At the r2SCAN level, TaNbC2 in P4/mmm shows an energy below which phonons contribute half of the electrical resistivity at 77 K of 15 meV.

According to r2SCAN, monoclinic Ag₂CoCr₂S₆ in C2/m (temperature: 600 K) has a 50% quantile of the κL-weighted phonon frequency distribution of 82 cm⁻¹ and a 90% quantile of the κL-weighted phonon frequency distribution of 169 cm⁻¹.